RPBE//r²SCAN+rVV10 gives the reaction Mo(CO)6 → MoC5O5* + CO* on bare Pnma-NiSi(010) (b < a, c) (1.13 nm² periodic slab model) (remark: not checked against measurements; the slab has a lower form) a reaction energy before product desorption, relative to the separated reactants of -0.08 eV. HSE06-D3(BJ)//r²SCAN+rVV10 predicts that H2 adsorbed on a-Ta2O5 (4.7 OH/nm²) bearing O-MoO2(acac)* formed by O-H* + MoO2(acac)2 → O-MoO2(acac)* + Hacac (1.27 nm² periodic slab model) (remark: not checked against measurements; one patch of a glass that a learned potential made; the precursor's own reaction is doubtful; the reference surface relaxed to a lower form; the slab has a lower form) has a non-dissociative adsorption energy (negative if bound) of -0.14 eV. transition-state theory on optB88-vdW//r²SCAN+rVV10 predicts that bis(cyclopentadienyl)cobalt adsorbed on a full inhibitor layer of acetylacetone (enol) (bound by Hacac → C5H7O2* + ½ H2; 2.5 per nm²), less one molecule per cell, on bare Ru(0001) (1.57 nm² cell) (remark: not checked against measurements; with estimated vibrations) has an Arrhenius activation energy of molecular desorption at 250 °C of 1.15 eV, a log10 of the molecular desorption rate constant in s⁻¹ at 150 °C of 2.8, a log10 of the molecular desorption rate constant in s⁻¹ at 250 °C of 5.4 and a log10 of the molecular desorption rate constant in s⁻¹ at 350 °C of 7.2. optB88-vdW//r²SCAN+rVV10 predicts that the reaction Si-H* + Ru(tmm)(CO)3 → Si-Ru(CO)3(tmm·H)* (Ru(tmm)(CO)3 = tricarbonyl(trimethylenemethane)ruthenium) at a full inhibitor layer of butanethiol (bound by BuSH + NH2* → C4H9S* + NH3; 3.4 per nm²), less one molecule per cell, on silicon (100)-(2×1) surface in which every dimer carries one NH2 group and one hydrogen atom (NH2 always on the same side of the row) (1.18 nm² periodic slab model) (remark: not checked against measurements; its electronic state is in doubt) has a transition-state level, with the zero of energy at the separated reactants of 0.89 eV, an activation barrier relative to the adsorbed state of 1.71 eV and a shift of the transition-state energy by the inhibitor, inhibited less uninhibited surface, each at its best site of -0.23 eV. transition-state theory on rev-vdW-DF2//r²SCAN+rVV10 predicts that the reaction C4H10O3P* + H2O → BuPO3H2 + OH* at a full inhibitor layer of butylphosphonic acid (bound by BuPO3H2 → PC4H10O3* + ½ H2; 5.4 per nm²) on bare Co(0001) surface (at a gas pressure of 10 Pa, in a 1.47 nm² simulation cell) (remark: r2SCAN+rVV10 missed its lab check on layers' densities and losses; a lower path may exist; a structure isn't fully relaxed) has an Arrhenius parameter E_a for the rate constant from the adsorbed state at 250 °C of 0.85 eV, a log10 of the rate constant from the adsorbed state in s⁻¹ at 250 °C of 4.8, a log10 of the backward rate constant (s⁻¹) at 250 °C of 9.1 and a log10 of the fraction of impinging molecules that react at 250 °C of -13.2. transition-state theory on optB88-vdW//r²SCAN+rVV10 gives the reaction O-H* + CoCp2 → O-Co(C5H5)* + CpH (CoCp2 = bis(cyclopentadienyl)cobalt) on amorphous HfO2 with 6.7 OH per nm² (1.19 nm² cell, gas at 10 Pa) (remark: not checked against measurements; its electronic state is in doubt; one patch of a glass that a learned potential made) a log10(k_des/s⁻¹) of the gaseous product at 250 °C of 10.7. optB88-vdW//r²SCAN+rVV10 gives RuO4 adsorbed on α-cristobalite SiO2(101) with 4.9 Cl per nm² (1.63 nm² cell) (remark: not checked against measurements) a non-dissociative adsorption energy (negative if bound) of -0.43 eV. transition-state theory on HSE06-D3(BJ)//r²SCAN+rVV10 gives the reaction [C4H10O3P]H* + Ru(EtCp)2 → [C4H10O3P]Ru(EtCp)* + EtCpH (Ru(EtCp)2 = bis(ethylcyclopentadienyl)ruthenium) at a full inhibitor layer of butylphosphonic acid (bound by BuPO3H2 + OH* → PC4H10O3* + H2O; 4.5 per nm²) on hydroxylated m-ZrO2(-111) with 4.5 bridging OH/nm² (at a gas pressure of 10 Pa, in a 1.33 nm² simulation cell) (remark: not checked against measurements; the reference layer relaxed to a lower form; with estimated vibrations) a log10(k_des/s⁻¹) of the gaseous product at 250 °C of 11.1. transition-state theory on rev-vdW-DF2//r²SCAN+rVV10 predicts that the reaction Hf(MeCp)2Me2 → C14H19Hf* + H* (by C-H scission; Hf(MeCp)2Me2 = dimethylbis(methylcyclopentadienyl)hafnium) at a full inhibitor layer of (dimethylamino)trimethylsilane (bound by SiMe3(NMe2) → SiC5H14N* + ½ H2; 2.0 per nm²), less one molecule per cell, on bare W(110) surface (at a gas pressure of 10 Pa, in a 1.48 nm² simulation cell) (remark: not checked against measurements; other bonds change too; with estimated vibrations) has a log10(net TOF / s⁻¹) at 150 °C, without competing reactions of 4.1, a log10(net TOF / s⁻¹) at 250 °C, without competing reactions of 4.1 and a log10(net TOF / s⁻¹) at 350 °C, without competing reactions of 4.0. transition-state theory on HSE06-D3(BJ)//r²SCAN+rVV10 gives the reaction O-H* + Hf(MeCp)2Me2 → O-Hf(MeCp)2Me* + CH4 (Hf(MeCp)2Me2 = dimethylbis(methylcyclopentadienyl)hafnium) on OH-terminated a-MoO3 (4.1 OH/nm²) as a model for molybdenum native oxide (at a gas pressure of 10 Pa, in a 1.46 nm² simulation cell) (remark: r2SCAN+rVV10 missed its lab check on sticking probabilities; from a constrained structure, not a true saddle; one patch of a glass that a learned potential made; with estimated vibrations) an Arrhenius parameter E_a for the rate constant from the adsorbed state at 250 °C of 0.70 eV, a log10 of the rate constant from the adsorbed state in s⁻¹ at 250 °C of 5.3 and a log10 of the fraction of impinging molecules that react at 250 °C of -4.3. rev-vdW-DF2//r²SCAN+rVV10 gives the reaction Si-H* + Ru(EtCp)2 → Si-Ru(EtCp)* + EtCpH (Ru(EtCp)2 = bis(ethylcyclopentadienyl)ruthenium) on (0001) face of beta-Si3N4 carrying 6.0 silicon-hydrogen bonds and 6.0 NH groups per square nanometre (1.50 nm² periodic slab model) (remark: r2SCAN+rVV10 missed its lab check on barriers) an activation barrier relative to the adsorbed state of 2.58 eV and a transition-state level, with the zero of energy at the separated reactants of 1.89 eV. r²SCAN+rVV10 predicts that the reaction Mo(cht)(CO)3 → C10H7MoO3* + H* (by C-H scission, on the surface's metal atoms; Mo(cht)(CO)3 = tricarbonyl(cycloheptatriene)molybdenum) at a full inhibitor layer of pyridine (bound by pyridine → C5H4N* + ½ H2; 4.5 per nm²), less one molecule per cell, on bare TiN(100) (1.78 nm² cell) (remark: not checked against measurements) has a transition-state level, with the zero of energy at the separated reactants of 1.73 eV and a shift of the transition-state energy by the inhibitor, inhibited less uninhibited surface, each at its best site of 2.45 eV. transition-state theory on rev-vdW-DF2//r²SCAN+rVV10 gives the reaction Ru(tmm)(CO)3 → RuC7H6O3* (in which the surface's O-H bond parts; Ru(tmm)(CO)3 = tricarbonyl(trimethylenemethane)ruthenium) at a full inhibitor layer of aniline (bound by aniline + OH* → C6H6N* + H2O; 3.3 per nm²) on hydroxylated hexagonal La2O3(0001), with 10.0 OH per nm² (1.20 nm² cell, gas at 10 Pa) (remark: not checked against measurements; includes a rearrangement of the surface; other bonds change too; the inhibitors move aside, over an unknown barrier; the slab has a lower form; the surface has many forms, and lower ones may exist; with estimated vibrations) a log10 of the backward rate constant (s⁻¹) at 250 °C of -2.5. optB88-vdW//r²SCAN+rVV10 predicts that an inhibitor layer of butanethiol (bound by BuSH → C4H9S* + ½ H2) on bare Cu(100) surface (1.01 nm² periodic slab model) (remark: r2SCAN+rVV10 missed its lab check on layers' densities and losses) has a saturation packing density, limited by available sites or by a loss of over 1.3 eV in energy gain relative to the first molecule of 5.9 molecules per nm². r²SCAN+rVV10 predicts that the reaction Mo(PhEt)2 → C16H19Mo* + H* (by C-H scission, with the H going to the surface's N; Mo(PhEt)2 = bis(ethylbenzene)molybdenum) on bare TaN(100), cubic phase, distorted (1.54 nm² periodic slab model) (remark: this method missed its lab check on barriers; a higher saddle may lie on the way; a structure isn't fully relaxed; the ideal slab's distortion is peculiar to this cell) has a transition-state level, with the zero of energy at the separated reactants of -0.92 eV. transition-state theory on r²SCAN+rVV10 gives the reaction Cl* + SiH3Cl → H* + SiH2Cl2 on chlorine-passivated Si0.5Ge0.5(100)-(2×1) surface with a single Cl on every dimer atom (at a gas pressure of 10 Pa, in a 1.22 nm² simulation cell) (remark: this method missed its lab check on sticking probabilities; one random arrangement of the alloy) a log10(net TOF / s⁻¹) at 150 °C, without competing reactions of -14.6, a log10(net TOF / s⁻¹) at 250 °C, without competing reactions of -11.7, a log10(net TOF / s⁻¹) at 350 °C, without competing reactions of -9.7 and a log10(net TOF / s⁻¹) at 450 °C, without competing reactions of -8.3. optB88-vdW//r²SCAN+rVV10 gives the reaction Ru(EtCp)2 → Ru(EtCp)* + EtCp* (Ru(EtCp)2 = bis(ethylcyclopentadienyl)ruthenium) on bare Rh(111) surface (0.99 nm² periodic slab model) (remark: not checked against measurements; its electronic state is in doubt; r2SCAN+rVV10's magnetism here may be an artefact) a ΔE_r for forming the adsorbed products from the non-interacting reactants, with the surface annealed of -3.01 eV. rev-vdW-DF2//r²SCAN+rVV10 predicts that the reaction O-H* + Mo(PhEt)2 → O-Mo(PhEt)(PhEt·H)* (Mo(PhEt)2 = bis(ethylbenzene)molybdenum) on w-CoO(0001) with a bridging OH density of 5.7 × 10¹⁴ cm⁻² (Co native oxide model) (1.40 nm² periodic slab model) (remark: r2SCAN+rVV10 missed its lab check on barriers; a lower path may exist; this method nearly closes the oxide's gap) has an activation barrier relative to the adsorbed state of 1.68 eV and a transition-state level, with the zero of energy at the separated reactants of 0.78 eV. transition-state theory on optB88-vdW//r²SCAN+rVV10 gives the reaction MoCl5 → MoCl4* + Cl* at a full inhibitor layer of (dimethylamino)trimethylsilane (bound by SiMe3(NMe2) → SiC5H14N* + H*; 2.7 per nm²), less one molecule per cell, on clean CoSi2(111) whose top three atomic planes are Si, Co and Si, in that order (at a gas pressure of 10 Pa, in a 1.10 nm² simulation cell) (remark: not checked against measurements; from a constrained structure, not a true saddle; with estimated vibrations) a log10 of the backward rate constant (s⁻¹) at 400 °C of 11.1. transition-state theory on r²SCAN+rVV10 gives H2 adsorbed on a full inhibitor layer of pyridine (bound by pyridine → C5H4N* + ½ H2; 4.2 per nm²) on bare Pt(111) (1.67 nm² cell) (remark: this method missed its lab check on layers' densities and losses) a lg(A/s⁻¹) for desorption of the undissociated molecule, T = 250 °C of 12.6, a log10 of the molecular desorption rate constant in s⁻¹ at 250 °C of 13.0, a log10 of the molecular desorption rate constant in s⁻¹ at 350 °C of 12.9 and a log10 of the molecular desorption rate constant in s⁻¹ at 450 °C of 12.8.